Within HSE06 ΔSCF on r2SCAN+rVV10 geometries, a surface Si atom (bonded to 4 O, and to O of the adsorbate; 1.5 Å below the adsorbate-free surface's top heavy atom) beside intact adsorbed acetone on dried amorphous SiO2, with strained, exposed Si and 1.4 free OH per nm² (coverage 0.69 per nm²) (remark: its lab check passed, but had no case like this; one small patch, and a learned potential made the glass; the surface is metastable, as it has a lower form; at best metastable, as a reacted form is lower) is found to have a binding energy Eb of the silicon 2p3/2 level with respect to the vacuum level of the surface without adsorbates (calibrated to one measured line) of 109.58 eV and a Si 2p3/2 relative binding energy (substrate line set to zero) of 0.73 eV.
Within LAK on r2SCAN geometries, an O atom (bonded to 3 In; 3.11 Å from the defect) at interstitial H (charge -1; as H on metal; nearest metals Ga at 1.6 Å, Zn at 2.1 Å, Ga at 3.2 Å, Zn at 3.4 Å and In at 3.7 Å) in low-density a-InGaZnO4 model with ρ = 4.75 g·cm⁻³ (remark: such values missed their lab check; a learned potential made the glass; usually not the lowest form at this charge) is found to have a ¹⁷O C_Q of 4.63 MHz.